{"formula": "amorphous InGaZnO4", "case": "Zn atom (neighbours O at 1.96, 1.98, 2.06, 2.16 and 2.27 Å; nearest metal Ga at 2.95 Å; 2.64 Å from the defect) at interstitial H (charge +1; as a hydroxyl; nearest metals Ga at 2.3 Å, Zn at 2.6 Å, In at 2.8 Å, In at 2.9 Å and In at 3.0 Å)", "xc": "r2SCAN", "remark": "not checked against measurements; a learned potential made the glass; includes a lasting rearrangement of the glass; without the cell's charged background, about 0.2 eV higher per unit of positive charge; with the core hole its sign may differ", "initial-state ΔBE(Zn 1s) vs. the Zn mean in the defect-free film [eV]": -0.35, "Zn 1s binding energy shift without final-state effects, relative to the same atom in the absence of the defect [eV]": -0.45}